Computed values

LAK predicts that tetragonal Sc-Au-Pt compound Sc3Au2Pt (P4/mmm) has a density of states within about 0.2 eV of the Fermi level of 0.562 states/eV per atom.